Calculated properties

Task: estimate the r²SCAN with HSE06 band edges result for Pd on Si's site in Si2CN4 [Aea2].
Answer: ZPL energy for hole capture by the -2 charge state 3.27 eV, d$_{FC}$ (hole capture, initial charge state -2) 0.62 eV, ⟨ħω⟩ (h⁺ capture, initial q = -2) 93 meV, classical hole capture barrier from the configuration coordinate diagram (initial charge -2) 2.80 eV and spectral width of the emission at T = 300 K (h⁺ capture, initial q = -2) 0.58 eV

Task: estimate the hybrid DFT (HSE06) result for interstitial N (N$_\text{i}$) in PbZrO$_{3}$ [#55] (remark: a lower state may be missing; this method missed its lab check on levels).
Answer: zero-phonon line for electron capture in charge state 0 2.20 eV, lattice reorganization energy λ (e⁻ capture, initial q = 0) 1.26 eV, free-to-bound emission peak (radiative electron capture, initial q = 0) 0.95 eV and emission FWHM at 300 K for electron capture in charge state 0 0.72 eV

Q: What does r²SCAN with HSE06 band edges give for a Ti dopant on a Ga site (Ti$_\text{Ga}$) in luzonite-type Ga$_{3}$AlAs$_{4}$ (alloy with ordered site occupancies) (remark: this method missed its lab check on levels)?
A: The zero-phonon line for electron capture in charge state +1 is 1.03 eV, the lattice reorganization energy λ (e⁻ capture, initial q = +1) is 0.10 eV and the emission FWHM at 300 K for electron capture in charge state +1 is 0.17 eV.

Task: estimate the hybrid DFT (HSE06) result for an Au dopant on an Al site (Au$_\text{Al}$) in InAl$_{3}$As$_{4}$ [#215] (alloy with ordered site occupancies).
Answer: ZPL energy for hole capture by the -2 charge state 1.15 eV, d$_{FC}$ (hole capture, initial charge state -2) 0.17 eV, ⟨ħω⟩ (h⁺ capture, initial q = -2) 25 meV, lower-bound estimate of the Huang–Rhys parameter S for hole trapping in charge state -2 6.7, classical hole capture barrier from the configuration coordinate diagram (initial charge -2) 1.45 eV and photoluminescence peak energy for radiative recombination of a valence-band hole with the defect in charge state -2 0.98 eV

Q: What does DD-RSH-CAM give for I on Se's site in 2H-MoSe2 [P63/mmc] (remark: not converged with the cell's size; this method missed its lab check on levels)?
A: The ZPL energy for hole capture by the 0 charge state is 0.90 eV, the d$_{FC}$ (hole capture, initial charge state 0) is 0.12 eV, the ⟨ħω⟩ (h⁺ capture, initial q = 0) is 27 meV, the lower-bound estimate of the Huang–Rhys parameter S for hole trapping in charge state 0 is 4.4, the classical hole capture barrier from the configuration coordinate diagram (initial charge 0) is 1.28 eV and the photoluminescence peak energy for radiative recombination of a valence-band hole with the defect in charge state 0 is 0.78 eV.

Q: What does r²SCAN with HSE06 band edges give for a vanadium dopant on an Al site in YAG (Y$_{3}$Al$_{5}$O$_{12}$) (lattice site of multiplicity 16 and Wyckoff letter a, bonded to 6 O, bond lengths averaging 1.92 Å) (remark: this method missed its lab check on levels)?
A: The ZPL energy for hole capture by the 0 charge state is 3.19 eV, the d$_{FC}$ (hole capture, initial charge state 0) is 1.03 eV, the ⟨ħω⟩ (h⁺ capture, initial q = 0) is 79 meV, the lower-bound estimate of the Huang–Rhys parameter S for hole trapping in charge state 0 is 13.1, the classical hole capture barrier from the configuration coordinate diagram (initial charge 0) is 1.13 eV and the spectral width of the emission at T = 300 K (h⁺ capture, initial q = 0) is 0.70 eV.

Task: estimate the r²SCAN with HSE06 band edges + a polaron self-interaction correction result for a Na dopant on a Sr site (Na$_\text{Sr}$) in Aurivillius-phase SrBi$_{2}$Ta$_{2}$O$_{9}$ [#36] (remark: a charge may not be stable; this method missed its lab check on levels).
Answer: zero-phonon line for electron capture in charge state 0 3.00 eV, lattice reorganization energy λ (e⁻ capture, initial q = 0) 1.25 eV, mean phonon energy ħω for electron capture at q = 0 52 meV, lower bound to the Huang-Rhys S factor for electron capture at a centre in charge state 0 23.9, classical energy barrier to non-radiative electron capture by the defect in charge state 0 0.61 eV and emission FWHM at 300 K for electron capture in charge state 0 0.69 eV

Task: estimate the hybrid DFT (HSE06) result for interstitial Co (Co$_\text{i}$) in HfZrO$_{4}$ [#65] (remark: a lower state may be missing; this method missed its lab check on levels).
Answer: ZPL energy for hole capture by the +1 charge state 3.23 eV, d$_{FC}$ (hole capture, initial charge state +1) 1.08 eV, ⟨ħω⟩ (h⁺ capture, initial q = +1) 61 meV, lower-bound estimate of the Huang–Rhys parameter S for hole trapping in charge state +1 17.6, classical hole capture barrier from the configuration coordinate diagram (initial charge +1) 1.06 eV and photoluminescence peak energy for radiative recombination of a valence-band hole with the defect in charge state +1 2.14 eV

Task: estimate the r²SCAN with HSE06 band edges result for Pd on Li's site in ferroelectric LiTaO3 [R3c] (remark: a charge may not be stable).
Answer: zero-phonon line for electron capture in charge state +2 2.96 eV, lattice reorganization energy λ (e⁻ capture, initial q = +2) 1.22 eV, mean phonon energy ħω for electron capture at q = +2 65 meV, lower bound to the Huang-Rhys S factor for electron capture at a centre in charge state +2 18.7, classical energy barrier to non-radiative electron capture by the defect in charge state +2 0.62 eV and emission FWHM at 300 K for electron capture in charge state +2 0.72 eV

Q: What does r²SCAN with HSE06 band edges give for an As dopant on a Ga site (As$_\text{Ga}$) in Ga$_{3}$AlP$_{4}$ [#215] (alloy with ordered site occupancies)?
A: The ZPL energy for hole capture by the 0 charge state is 1.19 eV, the d$_{FC}$ (hole capture, initial charge state 0) is 0.16 eV, the ⟨ħω⟩ (h⁺ capture, initial q = 0) is 38 meV, the lower-bound estimate of the Huang–Rhys parameter S for hole trapping in charge state 0 is 4.3, the classical hole capture barrier from the configuration coordinate diagram (initial charge 0) is 1.65 eV and the spectral width of the emission at T = 300 K (h⁺ capture, initial q = 0) is 0.23 eV.

Q: What does hybrid DFT (HSE06) give for interstitial Ag (Ag$_\text{i}$) in Pb$_{2}$ZrTiO$_{6}$ [#160] (remark: a lower state may be missing; this method missed its lab check on levels)?
A: The zero-phonon line for electron capture in charge state +2 is 2.88 eV, the lattice reorganization energy λ (e⁻ capture, initial q = +2) is 1.06 eV, the mean phonon energy ħω for electron capture at q = +2 is 60 meV, the lower bound to the Huang-Rhys S factor for electron capture at a centre in charge state +2 is 17.7, the classical energy barrier to non-radiative electron capture by the defect in charge state +2 is 0.78 eV and the free-to-bound emission peak (radiative electron capture, initial q = +2) is 1.82 eV.

Q: What does DD-RSH-CAM give for Cu on Al's site in GaAl3P4 [P-43m] (an ordered alloy) (remark: this method missed its lab check on levels)?
A: The zero-phonon line for electron capture in charge state -1 is 0.62 eV, the lattice reorganization energy λ (e⁻ capture, initial q = -1) is 0.17 eV, the mean phonon energy ħω for electron capture at q = -1 is 33 meV, the lower bound to the Huang-Rhys S factor for electron capture at a centre in charge state -1 is 5.0, the classical energy barrier to non-radiative electron capture by the defect in charge state -1 is 0.31 eV and the free-to-bound emission peak (radiative electron capture, initial q = -1) is 0.45 eV.

Task: estimate the r²SCAN with HSE06 band edges result for As on In's site in InAlP2 [P-4m2].
Answer: zero-phonon line for electron capture in charge state +1 1.21 eV, lattice reorganization energy λ (e⁻ capture, initial q = +1) 0.22 eV, mean phonon energy ħω for electron capture at q = +1 38 meV, lower bound to the Huang-Rhys S factor for electron capture at a centre in charge state +1 5.7, classical energy barrier to non-radiative electron capture by the defect in charge state +1 1.11 eV and emission FWHM at 300 K for electron capture in charge state +1 0.27 eV

Task: estimate the hybrid DFT (HSE06) result for an Ir dopant on a Ti site (Ir$_\text{Ti}$) in cubic perovskite SrTiO$_{3}$ (remark: a charge may not be stable).
Answer: ZPL energy for hole capture by the 0 charge state 1.69 eV, d$_{FC}$ (hole capture, initial charge state 0) 0.85 eV, ⟨ħω⟩ (h⁺ capture, initial q = 0) 79 meV, lower-bound estimate of the Huang–Rhys parameter S for hole trapping in charge state 0 10.8, classical hole capture barrier from the configuration coordinate diagram (initial charge 0) 0.21 eV and photoluminescence peak energy for radiative recombination of a valence-band hole with the defect in charge state 0 0.84 eV

Task: estimate the r²SCAN with HSE06 band edges result for a vanadium dopant on a Si site in zircon-type ZrSiO$_{4}$ (remark: this method missed its lab check on levels).
Answer: ZPL energy for hole capture by the 0 charge state 3.55 eV, d$_{FC}$ (hole capture, initial charge state 0) 1.12 eV, ⟨ħω⟩ (h⁺ capture, initial q = 0) 91 meV, lower-bound estimate of the Huang–Rhys parameter S for hole trapping in charge state 0 12.3, classical hole capture barrier from the configuration coordinate diagram (initial charge 0) 1.32 eV and spectral width of the emission at T = 300 K (h⁺ capture, initial q = 0) 0.78 eV

Task: estimate the r²SCAN+rVV10 with HSE06 band edges result for interstitial Fe (Fe$_\text{i}$) in rhombohedral Bi$_{2}$Te$_{3}$ [#166] (remark: a lower state may be missing; this method missed its lab check on levels).
Answer: ZPL energy for hole capture by the +1 charge state 0.56 eV, d$_{FC}$ (hole capture, initial charge state +1) 0.09 eV and spectral width of the emission at T = 300 K (h⁺ capture, initial q = +1) 0.16 eV

Task: estimate the DD-RSH-CAM result for a Bi dopant on a Zn site (Bi$_\text{Zn}$) in ZnTe.
Answer: ZPL energy for hole capture by the 0 charge state 1.64 eV, d$_{FC}$ (hole capture, initial charge state 0) 0.40 eV, ⟨ħω⟩ (h⁺ capture, initial q = 0) 11 meV, lower-bound estimate of the Huang–Rhys parameter S for hole trapping in charge state 0 36.3, classical hole capture barrier from the configuration coordinate diagram (initial charge 0) 0.96 eV and photoluminescence peak energy for radiative recombination of a valence-band hole with the defect in charge state 0 1.24 eV

Q: What does r²SCAN+rVV10 with HSE06 band edges give for interstitial Mn in Al4Sb3As [P-43m] (an ordered alloy) (remark: a lower state may be missing)?
A: The ZPL energy for hole capture by the +1 charge state is 0.83 eV, the d$_{FC}$ (hole capture, initial charge state +1) is 0.11 eV, the ⟨ħω⟩ (h⁺ capture, initial q = +1) is 33 meV, the lower-bound estimate of the Huang–Rhys parameter S for hole trapping in charge state +1 is 3.4, the classical hole capture barrier from the configuration coordinate diagram (initial charge +1) is 1.15 eV and the spectral width of the emission at T = 300 K (h⁺ capture, initial q = +1) is 0.19 eV.

Task: estimate the hybrid DFT (HSE06) result for interstitial Mn (Mn$_\text{i}$) in AlSb (remark: a lower state may be missing; this method missed its lab check on levels).
Answer: zero-phonon line for electron capture in charge state +2 0.94 eV, lattice reorganization energy λ (e⁻ capture, initial q = +2) 0.36 eV, free-to-bound emission peak (radiative electron capture, initial q = +2) 0.58 eV and emission FWHM at 300 K for electron capture in charge state +2 0.33 eV

Q: What does DD-RSH-CAM give for a Si dopant on an O site (Si$_\text{O}$) in bixbyite Dy$_{2}$O$_{3}$?
A: The ZPL energy for hole capture by the +4 charge state is 3.37 eV and the d$_{FC}$ (hole capture, initial charge state +4) is 3.01 eV.

Q: What does hybrid DFT (HSE06) give for Rh on B's site in cubic BAs [F-43m]?
A: The zero-phonon line for electron capture in charge state +1 is 1.22 eV, the lattice reorganization energy λ (e⁻ capture, initial q = +1) is 0.36 eV, the mean phonon energy ħω for electron capture at q = +1 is 32 meV, the lower bound to the Huang-Rhys S factor for electron capture at a centre in charge state +1 is 11.3, the classical energy barrier to non-radiative electron capture by the defect in charge state +1 is 0.53 eV and the free-to-bound emission peak (radiative electron capture, initial q = +1) is 0.87 eV.

Task: estimate the hybrid DFT (HSE06) result for an Ir dopant on a Zn site (Ir$_\text{Zn}$) in MgZnSe$_{2}$ [#115] (alloy with ordered site occupancies).
Answer: zero-phonon line for electron capture in charge state +1 1.97 eV, lattice reorganization energy λ (e⁻ capture, initial q = +1) 0.48 eV, mean phonon energy ħω for electron capture at q = +1 26 meV, lower bound to the Huang-Rhys S factor for electron capture at a centre in charge state +1 18.7, classical energy barrier to non-radiative electron capture by the defect in charge state +1 1.16 eV and free-to-bound emission peak (radiative electron capture, initial q = +1) 1.49 eV

Q: What does r²SCAN with HSE06 band edges give for a C dopant on an Al site (C$_\text{Al}$) in InAl$_{3}$P$_{4}$ [#215] (alloy with ordered site occupancies) (remark: this method missed its lab check on levels)?
A: The ZPL energy for hole capture by the 0 charge state is 1.48 eV, the d$_{FC}$ (hole capture, initial charge state 0) is 0.74 eV, the ⟨ħω⟩ (h⁺ capture, initial q = 0) is 19 meV, the lower-bound estimate of the Huang–Rhys parameter S for hole trapping in charge state 0 is 39.6, the classical hole capture barrier from the configuration coordinate diagram (initial charge 0) is 0.18 eV and the spectral width of the emission at T = 300 K (h⁺ capture, initial q = 0) is 0.47 eV.

Task: estimate the hybrid DFT (HSE06) result for Pt on Zn's site in zinc-blende ZnSe [F-43m].
Answer: ZPL energy for hole capture by the -1 charge state 1.63 eV, d$_{FC}$ (hole capture, initial charge state -1) 0.26 eV, ⟨ħω⟩ (h⁺ capture, initial q = -1) 20 meV, lower-bound estimate of the Huang–Rhys parameter S for hole trapping in charge state -1 13.1, classical hole capture barrier from the configuration coordinate diagram (initial charge -1) 1.78 eV and photoluminescence peak energy for radiative recombination of a valence-band hole with the defect in charge state -1 1.36 eV